Simulation summary

According to GW (G₀W₀@r2SCAN), As<sub>2</sub>CaF<sub>12</sub> (P-4m2) has a calculated E<sub>g</sub>^dir of 11.18 eV, a quasiparticle weight at the valence band maximum of 0.82, a renormalisation factor Z at the conduction-band minimum of 0.87, a calculated fundamental gap including spin–orbit effects of 11.14 eV and a calculated min. direct gap (incl. SOC) of 11.17 eV.
At the r2SCAN meta-GGA level, YZn<sub>3</sub> intermetallic (Pmmn) shows a Zn–Zn nearest-neighbor distance of 2.60 Å and a NN Y–Zn separation of 3.06 Å.
According to r2SCAN+rVV10, SSeV (R-3m) has a real relative permittivity (n² − k²) at 633 nm of 3.2 and an imaginary part of the dielectric function at 633 nm of 15.
At the r2SCAN meta-GGA level, Ru<sub>6</sub>GaAl<sub>5</sub> intermetallic (Immm) shows a cell volume per atom of 13.3 Å3/atom.
At the HSE06 hybrid DFT level, Cs<sub>2</sub>F<sub>6</sub>O<sub>2</sub> (P1) shows a calculated E<sub>g</sub>^dir of 2.85 eV and a calculated fundamental gap including spin–orbit effects of 2.85 eV.
According to r2SCAN meta-GGA, Ag<sub>2</sub>Al<sub>3</sub> intermetallic (P1) has a NN Ag–Al separation of 2.79 Å and an Al–Al nearest-neighbor distance of 2.83 Å.
At the r2SCAN meta-GGA level, Mg<sub>2</sub>Co<sub>3</sub>Ni intermetallic (R-3m) shows a bulk modulus of 123 GPa.
According to r2SCAN meta-GGA, Ba<sub>3</sub>Y<sub>2</sub>WO<sub>9</sub> (barium yttrium tungsten oxide) (Immm) has a mean Bader effective charge Q<sub>B</sub> of Ba of 1.59 e, a mean Bader effective charge Q<sub>B</sub> of Y of 2.19 e, a mean Bader effective charge Q<sub>B</sub> of W of 3.14 e and a mean Bader effective charge Q<sub>B</sub> of O of -1.37 e.
According to r2SCAN+U, FeO<sub>12</sub>P<sub>3</sub>Ti<sub>2</sub> (R-3c) has a mean Bader effective charge Q<sub>B</sub> of Fe of 1.58 e, a mean Bader effective charge Q<sub>B</sub> of Ti of 2.34 e, a mean Bader effective charge Q<sub>B</sub> of P of 3.91 e and a mean Bader effective charge Q<sub>B</sub> of O of -1.50 e.
According to r2SCAN+rVV10, C<sub>21</sub>H<sub>15</sub>FO<sub>2</sub> (P2<sub>1</sub>) has a ΔH<sub>f</sub> of -0.13 eV atom⁻¹.
According to r2SCAN+rVV10, NaAg<sub>2</sub>SnF<sub>8</sub> (sodium silver tin fluoride) (P2/m) has a maximum integrated spin magnetization within an atomic sphere of 0.30 Bohr magnetons.
According to r2SCAN meta-GGA, TiCuSi (titanium copper silicide) (Pnma) (remark: metallic, and in good metals electrons carry most of the heat) has an electronic heat conductivity λ<sub>e</sub> at 300 K by the Wiedemann–Franz–Lorenz law of 17 W/(m K), a ratio of bulk modulus to shear modulus of 1.92, a longitudinal elastic wave velocity (v<sub>l</sub>) of 6.94 km/s, a transverse wave speed c<sub>T</sub> of 3.85 km/s, an average sound velocity of 4.29 km/s, a Θ<sub>D</sub> of 535 K and a lower limit of lattice thermal conductivity of 1.4 W/(m K).